Simulation summary

When the (312) surface of CdAl4Sb4S (I-4) is calculated with HSE06, as a correction to r²SCAN+rVV10, the HSE06-calculated ionization energy (IE) is 5.26 eV and the depth of the HSE06 conduction band edge below the vacuum level at the most stable surface is 3.41 eV.
We ran HSE06, as a correction to r²SCAN+rVV10 on the (001) surface of PbYCuS3 (Pnma) and found that its HSE06-calculated ionization energy (IE) is 4.62 eV and its depth of the HSE06 conduction band edge below the vacuum level at the most stable surface is 2.13 eV.
When the (100) surface of MoSb2O6 (Fmm2) is calculated with HSE06, as a correction to r²SCAN+rVV10 (remark: a learned potential puts a cut that couldn't be used 0.05 J/m² lower), the HSE06-calculated ionization energy (IE) is 7.45 eV and the depth of the HSE06 conduction band edge below the vacuum level at the most stable surface is 4.44 eV.
When the AuSc3O6 (001) surface (P-1) is calculated with HSE06, as a correction to r²SCAN, the HSE06-calculated ionization energy (IE) is 7.99 eV and the EA (HSE06) is 4.42 eV.
When the perovskite HoVO3 (121) surface is calculated with HSE06, as a correction to r²SCAN+rVV10 (remark: 4f levels left out), the HSE06-calculated ionization energy (IE) is 5.24 eV and the EA (HSE06) is 2.88 eV.
We ran HSE06, as a correction to r²SCAN+rVV10 on the LiAlTe2 (110) surface (I-42d) and found that its HSE06-calculated ionization energy (IE) is 6.10 eV and its depth of the HSE06 conduction band edge below the vacuum level at the most stable surface is 3.16 eV.
We ran HSE06, as a correction to r²SCAN+rVV10 on the AgCdGaTe3 (110) surface (I-42d) (against: water) and found that its HSE06-calculated ionization energy (IE) is 5.45 eV and its EA (HSE06) is 4.12 eV.
We ran HSE06, as a correction to r²SCAN+rVV10 on the (110) surface of ZnBeSi2N4 (I-4) (remark: from the mean of two faces 0.9 eV apart) and found that its HSE06-calculated ionization energy (IE) is 7.24 eV and its EA (HSE06) is 2.44 eV.
We ran HSE06, as a correction to r²SCAN+rVV10 on the (010) surface of CsNdCdTe3 (Cmcm) (remark: 4f levels left out) and found that its HSE06-calculated ionization energy (IE) is 3.24 eV and its EA (HSE06) is 1.25 eV.
We ran HSE06, as a correction to r²SCAN on the (100) surface of BaTa2O6 (Pbam) (against: InP) and found that its HSE06-calculated ionization energy (IE) is 7.09 eV and its EA (HSE06) is 2.62 eV.
When the ZnIn2GeN4 (110) surface (I-42m) is calculated with HSE06, as a correction to r²SCAN+rVV10 (remark: from the mean of two faces 0.9 eV apart), the HSE06-calculated ionization energy (IE) is 6.16 eV and the depth of the HSE06 conduction band edge below the vacuum level at the most stable surface is 4.59 eV.
We ran HSE06, as a correction to r²SCAN+rVV10 on the Bi2OSe2 (001) surface (P4/nmm) (atoms: as cut) and found that its HSE06-calculated ionization energy (IE) is 5.32 eV and its EA (HSE06) is 4.30 eV.
We ran HSE06, as a correction to r²SCAN+rVV10 on the (001) surface of YO(OH) (P21/m) (atoms: as cut) and found that its HSE06-calculated ionization energy (IE) is 8.66 eV and its EA (HSE06) is 2.84 eV.
We ran HSE06, as a correction to r²SCAN+rVV10 on the CuAlTeS (101) surface (I2_12_12_1) (remark: from the mean of two faces 0.6 eV apart) and found that its HSE06-calculated ionization energy (IE) is 5.78 eV and its depth of the HSE06 conduction band edge below the vacuum level at the most stable surface is 4.01 eV.
We ran HSE06, as a correction to r²SCAN+rVV10 on the TlSnBr2F (100) surface (Imm2) and found that its HSE06-calculated ionization energy (IE) is 6.30 eV and its EA (HSE06) is 2.69 eV.
We ran HSE06, as a correction to r²SCAN+rVV10 on the (0001) surface of PbI2 (P-3m1) and found that its HSE06-calculated ionization energy (IE) is 6.40 eV and its depth of the HSE06 conduction band edge below the vacuum level at the most stable surface is 3.61 eV.
When the Ho3CoO6 (110) surface (Cmc2_1) is calculated with HSE06, as a correction to r²SCAN+rVV10 (remark: 4f levels left out), the HSE06-calculated ionization energy (IE) is 6.03 eV and the EA (HSE06) is 2.76 eV.
When the (001) surface of SrSiO3 (P212121) is calculated with HSE06, as a correction to r²SCAN, the HSE06-calculated ionization energy (IE) is 6.81 eV and the EA (HSE06) is 0.33 eV.
When the ordered W0.25Mo0.75Se2 (0001) surface (P-6m2) is calculated with HSE06, as a correction to r²SCAN+rVV10, the HSE06-calculated ionization energy (IE) is 5.31 eV and the depth of the HSE06 conduction band edge below the vacuum level at the most stable surface is 3.97 eV.
When the ordered Ga0.75Al0.25N (001) surface (Pm) is calculated with HSE06, as a correction to r²SCAN+rVV10, the HSE06-calculated ionization energy (IE) is 6.52 eV and the depth of the HSE06 conduction band edge below the vacuum level at the most stable surface is 2.61 eV.
We ran HSE06, as a correction to r²SCAN+rVV10 on the LiInSe2 (010) surface (Pna2_1) (atoms: as cut) and found that its HSE06-calculated ionization energy (IE) is 5.90 eV and its EA (HSE06) is 3.24 eV.
We ran HSE06, as a correction to r²SCAN+rVV10 on the hexagonal ErInO3 (11-20) surface (remark: 4f levels left out) and found that its HSE06-calculated ionization energy (IE) is 6.66 eV and its EA (HSE06) is 3.15 eV.
When the ordered GaSb0.75As0.25 (110) surface (P-43m) is calculated with HSE06, as a correction to r²SCAN+rVV10, the HSE06-calculated ionization energy (IE) is 4.82 eV and the depth of the HSE06 conduction band edge below the vacuum level at the most stable surface is 4.30 eV.
When a (100)-oriented surface of tephroite (Mn2SiO4) is calculated with HSE06, as a correction to r²SCAN+U+rVV10, the HSE06-calculated ionization energy (IE) is 5.32 eV and the depth of the HSE06 conduction band edge below the vacuum level at the most stable surface is 1.52 eV.
When the (10-1) surface of Li2NbOF5 (Cm) (against: InP) is calculated with HSE06, as a correction to r²SCAN+rVV10, the HSE06-calculated ionization energy (IE) is 10.34 eV and the EA (HSE06) is 4.24 eV.
We ran HSE06, as a correction to r²SCAN+rVV10 on the Cu2ZnSiTe2Se2 (100) surface (C2) (remark: about 0.5 eV more on a face of like energy) and found that its HSE06-calculated ionization energy (IE) is 4.95 eV and its depth of the HSE06 conduction band edge below the vacuum level at the most stable surface is 3.55 eV.
We ran HSE06, as a correction to r²SCAN+rVV10 on the (0001) surface of Bi3AsTe6 (R3m) (remark: from the mean of two unlike faces) and found that its HSE06-calculated ionization energy (IE) is 4.79 eV and its EA (HSE06) is 4.34 eV.
When the cubic perovskite BaZrO3 (100) surface is calculated with HSE06, as a correction to r²SCAN+rVV10 (remark: from the mean of two faces 1.6 eV apart), the HSE06-calculated ionization energy (IE) is 5.44 eV and the depth of the HSE06 conduction band edge below the vacuum level at the most stable surface is 0.73 eV.
We ran HSE06, as a correction to r²SCAN+rVV10 on the ZnAl2Te4 (100) surface (I-4) (atoms: as cut) and found that its HSE06-calculated ionization energy (IE) is 6.37 eV and its EA (HSE06) is 4.08 eV.
When the (1-11) surface of BiNiO(AsO4) (P-1) is calculated with HSE06, as a correction to r²SCAN+U+rVV10, the HSE06-calculated ionization energy (IE) is 7.63 eV and the EA (HSE06) is 3.27 eV.
When the Bi2WO4(TeO3)2 (100) surface (C2/c) is calculated with HSE06, as a correction to r²SCAN+rVV10, the HSE06-calculated ionization energy (IE) is 6.34 eV and the depth of the HSE06 conduction band edge below the vacuum level at the most stable surface is 2.37 eV.
We ran HSE06, as a correction to r²SCAN+rVV10 on the Ag2GeTe2Se (100) surface (Cmc2_1) and found that its HSE06-calculated ionization energy (IE) is 5.16 eV and its depth of the HSE06 conduction band edge below the vacuum level at the most stable surface is 4.42 eV.